formula; symmetry; system; theory; result
ordered Ga₀.₅Al₀.₅P; P4̄m2, no. 115; (110) in-plane biaxial strain of -1.2%; GGA-PBEsol; cell volume per atom 20.0 Å³ per atom
ordered Mg₀.₅Cd₀.₂₅Zn₀.₂₅O; Pm, no. 6; (001) in-plane biaxial strain of +0.8%; GGA-PBE; electron effective mass 0.24 mₑ